DFT results

Calculations on orthorhombic MgSiN2 (120) (Pna2_1) with r²SCAN+rVV10 yield a surface energy of 2.5 J/m2.
Calculations on cubic pyrochlore Cd2Nb2O7 with HSE06 hybrid DFT yield a magnetic moment of 0.0 μB/atom.
With r²SCAN+rVV10, we obtain for Nb2MoSb2AsTe4 (I-42m) a density of 8.15 g/cm³, an energy above competing phases of 109 meV/atom and a cohesive energy of 4.14 eV/atom.
With Kwant, on bands from HSE06 with spin-orbit coupling, we obtain for Ag2MgSiSe4 (I-4) (donors: 10, acceptors: 10, bias: 0.3) a tunnelling current at a reverse bias of 0.3 V of 3.1 log₁₀ of A/cm², a tunnelling resistance at zero bias of -1.9 log₁₀ of Ω cm² and a peak forward tunnelling current of 0.1 log₁₀ of A/cm².
Calculations on HoNbO3 (Pca2_1) with r²SCAN+U yield a formation energy of -3.4 eV/atom.
Calculations on Sr2YN2 (P-3m1) (spin-orbit: if heavy) with r2SCAN meta-GGA yield a resistivity at 300 K of a square wire 8 nm wide in r2SCAN, with any correction for spin-orbit coupling of 25.8 μΩ cm.
With r2SCAN meta-GGA, we obtain for ordered Mg0.25Zn0.75O (Pm-3m) (temperature: 300) a lattice thermal conductivity along c at 300 K by the Boltzmann equation in r2SCAN of 13.03 W/(m K).
With Boltzmann equation in r²SCAN, we obtain for Cs5ScWO4(BO3)2 (P21) (temperature: 300) a mean width of the phonons, as a share of their frequency, at 300 K by the Boltzmann equation in r2SCAN of 25.53 %.
With G₀W₀@r²SCAN, we obtain for KSr2Ir (R-3m) (start: r²SCAN) a lifetime of electrons at 2 eV by G0W0 of 2.6 fs, an inelastic mean free path of electrons at 2 eV by G0W0 of 1.0 nm, a lifetime of holes at 2 eV by G0W0 of 2.2 fs, an inelastic mean free path of holes at 2 eV by G0W0 of 0.4 nm and an inelastic mean free path of electrons at 5 eV by G0W0 of 0.2 nm.
With r2SCAN meta-GGA, we obtain for the (101) surface of Si11As7 (P2/m) a work function of 5.0 eV.
With Boltzmann equation in r²SCAN+rVV10, with Na's mass set to 133, we obtain for Na5InSe4 (Pbca) (temperature: 300, mass of: Na, mass: 133.0) a mean width of the phonons, as a share of their frequency, at 300 K by the Boltzmann equation in r2SCAN, with one element's mass changed of 4.02 %, a share of the lattice thermal conductivity that is tunnelling between modes at 300 K by the Boltzmann equation in r2SCAN, with one element's mass changed of 28.23 %, a share of the heat-carrying phonons' scattering that is by four-phonon collisions at 300 K by the Boltzmann equation in r2SCAN, with one element's mass changed of 9.3 % and a free path beyond which half of the heat is carried at 300 K by the Boltzmann equation in r2SCAN, with one element's mass changed of 32.5 nm.
With r2SCAN meta-GGA, we obtain for Ir2Si3 (P2_1/m) a magnetic moment of 0.0 μB/atom.
Calculations on the (104) surface of InAl3As4 (I-42m) with r²SCAN+rVV10 yield a surface energy of 0.9 J/m2.
Calculations on Tc2Os3C (10-12) (P6_3/mmc) with r2SCAN meta-GGA yield a work function of 4.9 eV.
With r²SCAN, with independent particles, we obtain for InAl3Bi3As (R3m) a film's extinction coefficient k at 365 nm of 2.37 and a film's refractive index n at 365 nm of 4.23.
Calculations on TbAl2Ge2 (P-3m1) with anisotropic Eliashberg theory in r²SCAN yield a superconducting temperature by anisotropic Eliashberg theory in r2SCAN of 0.0 K.
With r2SCAN meta-GGA, we obtain for LiGeTe2 (P-1) a shear modulus of 11 GPa and a Young's modulus of 29 GPa.
Calculations on Mn5Pt7 (Pmmm) with r2SCAN meta-GGA yield a volume of 15 Å³/atom.
Calculations on ZnAl3SiN5 (P222_1) with r2SCAN meta-GGA (remark: without LO-TO splitting) yield a highest zone-center phonon of 990 cm-1.
Calculations on CdZnSiAs2S (Cmc2_1) with HSEsol yield a theoretical band gap of 0.8 eV.
Calculations on Cs2SrMnF6 (Fm-3m) with a learned potential, Reuss's bound at 300 K, on a structure that the potential relaxed and DFT didn't yield a Reuss bulk modulus at 300 K by a learned potential of 54.8 GPa.
With r2SCAN meta-GGA, we obtain for Sc6SiS5 (C2/m) a width of the hyperbolic range of photon energy of 0.00 eV, a chroma C* of 11, a lightness L* of 59, a redness a* of -9, a yellowness b* of -7 and a least plasma energy over polarisations of 4.37 eV.
Calculations on BaCu4Te2 (111) (Cmmm) with DFT (PBEsol) yield a surface energy of 0.5 J/m2.
Calculations on KInSb3P (P21/m) with r²SCAN's bands fitted to HSE06's (with spin-orbit coupling) yield a band gap of the bands used, in HSE06 with spin-orbit coupling of 0.91 eV.